First-principles data

Compound; Symmetry; System; Method; Electron band mass [m_0]
Li5Cl4Br; I4/mmm; at 4 GPa; PBEsol; 0.43
ordered KCl0.8I0.2; P4/mmm; -; r²SCAN; 0.46